Simulation summary

- LiCaMoO4Cl in P21/m: r²SCAN occupation n_4d per Mo atom 3.4, centroid of the occupied Mo 4d PDOS (E_VBM = 0) -3.37 eV, occupation n_2p per O atom 4.9, centroid of the occupied O 2p PDOS (E_VBM = 0) -1.66 eV, occupation n_3p per Cl atom 5.8, centroid of the occupied Cl 3p PDOS (E_VBM = 0) -1.04 eV
- ZnScInSe₃ in Cmcm: r²SCAN+rVV10 occupation n_4p per Se atom 4.8, centroid of the occupied Se 4p PDOS (E_VBM = 0) -2.90 eV
- BaCeUS₆ in P3̄1c: r²SCAN+rVV10 occupation n_5f per U atom 2.8, centroid of the occupied U 5f PDOS (E_VBM = 0) -1.00 eV, occupation n_3p per S atom 4.5, centroid of the occupied S 3p PDOS (E_VBM = 0) -1.48 eV
- Ca₂FePtO₆ in P2₁/c: r²SCAN+U occupation n_3d per Fe atom 5.7, band center ε_3d − E_F of occupied Fe states -5.90 eV, occupation n_5d per Pt atom 7.4, band center ε_5d − E_F of occupied Pt states -4.34 eV, occupation n_2p per O atom 5.1, band center ε_2p − E_F of occupied O states -2.86 eV
- CsCeS2F in P21/m: r²SCAN+rVV10 occupation n_5p per Cs atom 6.0, centroid of the occupied Cs 5p PDOS (E_VBM = 0) -6.79 eV, occupation n_5d per Ce atom 1.9, centroid of the occupied Ce 5d PDOS (E_VBM = 0) -2.82 eV, occupation n_4f per Ce atom 1.0, centroid of the occupied Ce 4f PDOS (E_VBM = 0) -0.58 eV
- YbMg₂Sb₂ in P3̄m1: r²SCAN+rVV10 occupation n_5d per Yb atom 1.7, occupation n_4f per Yb atom 13.9, band center ε_4f − E_F of occupied Yb states -0.18 eV, occupation n_5s per Sb atom 1.6, band center ε_5s − E_F of occupied Sb states -10.11 eV, occupation n_5p per Sb atom 4.5
- C17H17I2N2P in P-1: r²SCAN+rVV10 occupation n_2p per C atom 2.9, centroid of the occupied C 2p PDOS (E_VBM = 0) -5.23 eV, occupation n_1s per H atom 0.7, centroid of the occupied H 1s PDOS (E_VBM = 0) -6.12 eV, occupation n_3p per P atom 2.8, centroid of the occupied P 3p PDOS (E_VBM = 0) -3.54 eV
- K₂B₂Se₃O₁₀ in Pnma: r²SCAN occupation n_3p per K atom 6.0, centroid of the occupied K 3p PDOS (E_VBM = 0) -10.90 eV, occupation n_2p per B atom 1.1, centroid of the occupied B 2p PDOS (E_VBM = 0) -5.75 eV, occupation n_4p per Se atom 2.2, centroid of the occupied Se 4p PDOS (E_VBM = 0) -4.66 eV
- Ti3Ge in Pm-3m: r²SCAN occupation n_3d per Ti atom 3.0, band center ε_3d − E_F of occupied Ti states -1.42 eV, occupation n_4s per Ge atom 1.4, band center ε_4s − E_F of occupied Ge states -9.43 eV, occupation n_4p per Ge atom 3.4, band center ε_4p − E_F of occupied Ge states -3.41 eV
- HoPS in Pnma: r²SCAN occupation n_5d per Ho atom 2.0, occupation n_3p per P atom 3.5, occupation n_3p per S atom 4.7, centroid of the occupied S 3p PDOS (E_VBM = 0) -2.90 eV
- La₂Pd₄SnGe₃ in P4̄m2: r²SCAN occupation n_5d per La atom 2.0, band center ε_5d − E_F of occupied La states -2.41 eV, occupation n_4f per La atom 0.2, band center ε_4f − E_F of occupied La states -1.96 eV, occupation n_4d per Pd atom 9.2, band center ε_4d − E_F of occupied Pd states -3.53 eV
- Dy3CuSnS7 in P63: r²SCAN occupation n_3p per S atom 4.7, centroid of the occupied S 3p PDOS (E_VBM = 0) -2.68 eV